r²SCAN+rVV10 predicts that the reaction Ru(cymene)(chd) → C16H21Ru* + H* (by C-H scission; Ru(cymene)(chd) = (1,3-cyclohexadiene)(p-cymene)ruthenium) at a full inhibitor layer of butanethiol (bound by BuSH → C4H9S* + ½ H2; 5.7 per nm²) on clean (0001) facet of Ru (1.57 nm² of surface per supercell) (remark: not checked against measurements; from a constrained structure, not a true saddle) has a transition-state energy (relative to the separated reactants) of 6.03 eV, an activation barrier (from the adsorbed state) of 6.70 eV and a shift of the transition-state energy by the inhibitor (inhibited less uninhibited surface, each at its best site) of 8.40 eV. rev-vdW-DF2//r²SCAN+rVV10 gives the reaction Ru(tmm)(CO)3 → Ru(tmm)(CO)2* + CO* (Ru(tmm)(CO)3 = tricarbonyl(trimethylenemethane)ruthenium) at a full inhibitor layer of butylphosphonic acid (bound by BuPO3H2 → PC4H10O3* + ½ H2; 5.6 per nm²), less one molecule per cell, on pristine TiN(100) (1.78 nm² of surface per supercell) (remark: not checked against measurements; from a constrained structure, not a true saddle) a transition-state energy (relative to the separated reactants) of 3.77 eV, an activation barrier (from the adsorbed state) of 4.21 eV and a shift of the transition-state energy by the inhibitor (inhibited less uninhibited surface, each at its best site) of 4.07 eV. rev-vdW-DF2//r²SCAN+rVV10 predicts that the reaction O-[C4H12NSi]* + Hf(MeCp)2Me2 → O-Hf(MeCp)2Me* + [C4H12NSi]Me (Hf(MeCp)2Me2 = dimethylbis(methylcyclopentadienyl)hafnium) at a full inhibitor layer of bis(dimethylamino)dimethylsilane (bound by SiMe2(NMe2)2 + H* → SiC4H12N* + C2H7N; 2.1 per nm²), less one molecule per cell, on amorphous SiO2 surface with an OH density of 4.1 nm⁻² (1.45 nm² of surface per supercell) (remark: not checked against measurements; a higher saddle may lie on the way; from a constrained structure, not a true saddle; one patch of a glass that a learned potential made; the reference layer relaxed to a lower form; the slab has a lower form; the true top may be higher) has a transition-state energy (relative to the separated reactants) of 2.00 eV and an activation barrier (from the adsorbed state) of 2.80 eV. r²SCAN on r²SCAN+rVV10 geometries gives the reaction Al-O + H2S → Al-SH + H-O of one molecule with one Al-O bond in Al2O3 glass (attack on the Al of an AlO4 unit at one 1.77 Å bond chosen for a low saddle point, leaving O shared by 3 Al at 91° and 138° to that bond) (remark: barely checked against measurements; a learned potential made the glass; other bonds change too; probably about 0.2 eV too low, to judge by coupled cluster on molecules; the search is unsure in glasses with a metal; the attacked bond doesn't fully break) a transition-state energy (relative to the free gas and the empty glass) of 1.25 eV and an activation barrier (from the molecule's lowest state beside the bond) of 0.36 eV. HSE06-D3(BJ)//r²SCAN+rVV10 gives the reaction O-H* + HfCp2Me2 → O-Hf(C5H5)Me2* + CpH (HfCp2Me2 = bis(cyclopentadienyl)dimethylhafnium) at a full inhibitor layer of trimethoxy(propyl)silane (bound by Si(nPr)(OMe)3 + H* → SiC5H13O2* + CH4O; 2.5 per nm²) on amorphous HfO2 surface with an OH density of 6.7 nm⁻² (1.19 nm² of surface per supercell) (remark: not checked against measurements; from a constrained structure, not a true saddle; one patch of a glass that a learned potential made; other bonds change too) a transition-state energy (relative to the separated reactants) of 3.20 eV, an activation barrier (from the adsorbed state) of 3.93 eV and a shift of the transition-state energy by the inhibitor (inhibited less uninhibited surface, each at its best site) of 3.33 eV. optB88-vdW//r²SCAN+rVV10 predicts that the reaction MoO2Cl2 → MoO2Cl* + Cl* at a full inhibitor layer of 3-hexyne (bound by hexyne → C6H9* + ½ H2; 3.3 per nm²) on clean (110) facet of Mo (1.54 nm² of surface per supercell) (remark: not checked against measurements; the top may be a constrained point on the way into the layer) has a transition-state energy (relative to the separated reactants) of -0.10 eV. ωB97M-V//r²SCAN+rVV10 gives the reaction N-H* + TiCl4 → N-TiCl3* + HCl at a full inhibitor layer of acetylacetone (enol) (bound by Hacac + NH2* → C5H7O2* + NH3; 3.4 per nm²), less one molecule per cell, on amorphous Si3N4 with 4.3 NH2 and 4.3 NH per 100 Å² of surface (1.16 nm² of surface per supercell) (remark: not checked against measurements; its edge-sharing tetrahedra may be unusually reactive; one patch of a glass that a learned potential made; the slab has a lower form) a transition-state energy (relative to the separated reactants) of 0.77 eV, an activation barrier (from the adsorbed state) of 1.83 eV, a reaction energy (from the separated reactants to the adsorbed products) of 0.68 eV and a reaction energy (from the separated reactants to the separated products) of 0.39 eV. RPBE//r²SCAN+rVV10 gives the reaction AsH3(g) → AsH2* + H* (dissociative adsorption; AsH2 goes to the Ge atom and H to the Si atom) at the two atoms of one dimer (bare Si and bare Ge) on clean 2×1 surface of pseudomorphic Si0.5Ge0.5(001) with the Si in-plane lattice parameter (in-plane strain −2.0%) (slab model with a 2.36 nm² lateral cell) (remark: r2SCAN+rVV10 missed its lab check on barriers; a higher saddle may lie on the way; one random arrangement of the alloy) a transition-state energy (relative to the separated reactants) of 0.64 eV and a reverse barrier of 2.14 eV. rev-vdW-DF2 on r²SCAN+rVV10 geometries predicts that the reaction B-N + HF → B-F + H-N of one molecule with one B-N bond in sp²-bonded amorphous BN (attack on the B of an BN3 unit at one 1.48 Å bond chosen for a low saddle point, leaving N shared by 3 B at 102° and 143° to that bond) (remark: barely checked against measurements; the glass is a bond-switching model; probably about 0.2 eV too low, to judge by coupled cluster on molecules; the highest of 2 saddles; the H passes by way of another atom) has a transition-state energy (relative to the free gas and the empty glass) of -0.46 eV and an activation barrier (from the molecule's lowest state beside the bond) of 0.05 eV. optB88-vdW//r²SCAN+rVV10 gives the reaction HfCl4 → HfCl3* + Cl* at a full inhibitor layer of ethanol (bound by EtOH → C2H5O* + H*; 5.1 per nm²) on bare TiSi2 (C54) (001) (1.57 nm² of surface per supercell) (remark: not checked against measurements; the inhibitors move aside, over an unknown barrier; the slab has a lower form; the top may be a constrained point on the way into the layer) a transition-state energy (relative to the separated reactants) of 0.18 eV and a shift of the transition-state energy by the inhibitor (inhibited less uninhibited surface, each at its best site) of 3.40 eV. rev-vdW-DF2 on r²SCAN+rVV10 geometries predicts that the reaction Si-O + NH3 → Si-NH2 + H-O of one molecule with one Si-O bond in porous OSG low-k dielectric (SiCOH) with Si:CH3 = 3:2 (represented by Si27C18O45H54) (one bond selected for low ETS, r = 1.64 Å, θ(Si–O–Si) = 131°, nearest neighbors of attacked Si: 3 O and 1 C, of leaving O: 2 Si) (remark: barely checked against measurements; the glass is a bond-switching model; probably about 0.2 eV too low, to judge by coupled cluster on molecules) has a transition-state energy (relative to the free gas and the empty glass) of 0.88 eV and an activation barrier (from the molecule's lowest state beside the bond) of 1.16 eV. optB88-vdW//r²SCAN+rVV10 gives the reaction O-[C6H11]* + HfCl4 → O-HfCl3* + [C6H11]Cl at a full inhibitor layer of 3-hexyne (bound by hexyne + H* → C6H11*; 2.8 per nm²), less one molecule per cell, on Cu2O(100) surface bearing 5.6 bridging OH groups per nm², representing the native oxide of copper (1.43 nm² of surface per supercell) (remark: not checked against measurements; a higher saddle may lie on the way; a surface atom is drawn up, over an unknown barrier; an unconfirmed saddle; other bonds change too) a transition-state energy (relative to the separated reactants) of 2.08 eV and an activation barrier (from the adsorbed state) of 3.30 eV. HSE06-D3(BJ)//r²SCAN+rVV10 predicts that the reaction O-H* + Ti(NMe2)4 → O-Ti(NMe2)3* + HNMe2 (Ti(NMe2)4 = tetrakis(dimethylamido)titanium) at a full inhibitor layer of aniline (bound by aniline + OH* → C6H6N* + H2O; 2.7 per nm²), less one molecule per cell, on amorphous TiO2 surface with an OH density of 4.1 nm⁻² (1.46 nm² of surface per supercell) (remark: not checked against measurements; one patch of a glass that a learned potential made) has a transition-state energy (relative to the separated reactants) of -0.87 eV, an activation barrier (from the adsorbed state) of 0.68 eV, a reaction energy (from the separated reactants to the adsorbed products) of -2.67 eV and a reaction energy (from the separated reactants to the separated products) of -2.35 eV. HSE06-D3(BJ)//r²SCAN+rVV10 gives the reaction [C5H13O2Si]* + Ru(tmm)(CO)3 → [C5H13O2Si]Ru(tmm)(CO)2* + CO (Ru(tmm)(CO)3 = tricarbonyl(trimethylenemethane)ruthenium) at a full inhibitor layer of trimethoxy(propyl)silane (bound by Si(nPr)(OMe)3 + H* → SiC5H13O2* + CH4O; 2.3 per nm²), less one molecule per cell, on m-ZrO2(-111) hydroxylated with 4.5 bridging OH nm⁻² (1.33 nm² of surface per supercell) (remark: not checked against measurements; from a constrained structure, not a true saddle) a transition-state energy (relative to the separated reactants) of 2.59 eV and an activation barrier (from the adsorbed state) of 3.75 eV. optB88-vdW//r²SCAN+rVV10 predicts that the reaction Hf(NMe2)4 → C8H23HfN4* + H* (by C-H scission; Hf(NMe2)4 = tetrakis(dimethylamido)hafnium) at a full inhibitor layer of methanethiol (bound by MeSH → CH3S* + ½ H2; 8.1 per nm²), less one molecule per cell, on clean (110) facet of W (1.48 nm² of surface per supercell) (remark: not checked against measurements; an unconfirmed saddle; the reference layer relaxed to a lower form) has a transition-state energy (relative to the separated reactants) of 1.92 eV, an activation barrier (from the adsorbed state) of 2.90 eV and a shift of the transition-state energy by the inhibitor (inhibited less uninhibited surface, each at its best site) of 4.85 eV. r²SCAN+rVV10 gives the reaction MoCl5 → MoCl4* + Cl* at a full inhibitor layer of aniline (bound by aniline + OH* → C6H6N* + H2O; 2.7 per nm²) on a-MoO3 with 4.1 OH/nm² (Mo native oxide model) (1.46 nm² of surface per supercell) (remark: not checked against measurements; a structure isn't fully relaxed; from a constrained structure, not a true saddle; one patch of a glass that a learned potential made) a transition-state energy (relative to the separated reactants) of -0.90 eV, an activation barrier (from the adsorbed state) of 0.27 eV and a shift of the transition-state energy by the inhibitor (inhibited less uninhibited surface, each at its best site) of -0.12 eV. r²SCAN+rVV10 gives the reaction Ru(EtCp)2 → C14H17Ru* + H* (by C-H scission; Ru(EtCp)2 = bis(ethylcyclopentadienyl)ruthenium) at a full inhibitor layer of (dimethylamino)trimethylsilane (bound by SiMe3(NMe2) + H* → SiC3H9* + C2H7N; 2.5 per nm²) on disordered RuO2 layer on Ru(0001), with 3.8 OH per nm² (a model of ruthenium's native oxide) (1.57 nm² cell) (remark: not checked against measurements; from a constrained structure, not a true saddle; one patch of a glass that a learned potential made) a transition-state energy (relative to the separated reactants) of 1.78 eV, an activation barrier (from the adsorbed state) of 2.49 eV and a shift of the transition-state energy by the inhibitor (inhibited less uninhibited surface, each at its best site) of 1.84 eV. HSE06-D3(BJ)//r²SCAN+rVV10 gives the reaction Si-H* + MoCl5 → Si-Cl* + MoHCl4 at a full inhibitor layer of butylphosphonic acid (bound by BuPO3H2 + H* → PC4H10O3* + H2; 5.1 per nm²) on Si(100)-2×1:H, with a single H on every dimer atom (1.18 nm² of surface per supercell) (remark: not checked against measurements; a surface atom is drawn up, over an unknown barrier; from a constrained structure, not a true saddle; its electronic state is in doubt; other bonds change too) a transition-state energy (relative to the separated reactants) of 2.12 eV, an activation barrier (from the adsorbed state) of 2.70 eV and a shift of the transition-state energy by the inhibitor (inhibited less uninhibited surface, each at its best site) of 2.38 eV.